Simulation summary

When an O vacancy holding two H (charge +2) in amorphous InGaZnO4 with a low mass density of 4.75 g cm⁻³ is calculated with r²SCAN (remark: not checked against measurements; a learned potential made the glass; with the core hole its sign may differ; some sites include a lasting rearrangement of the glass), the 1σ of the initial-state O 1s ΔBE across 8 sites (mean over non-OH O within 4 Å of the defect, vs. the same atoms without the defect) is 0.05 eV.